Computed values

* (2×1)-reconstructed Si(100) with one H on every dimer atom after H→Br exchange of 5.1 per nm², removal of one surface atom as SiBr2(g), 1.18 nm² cell: rev-vdW-DF2//r2SCAN+rVV10 (remark: not checked against measurements; an upper bound) removal energy at the easiest site found, with any ligands taken from the surface 4.97 eV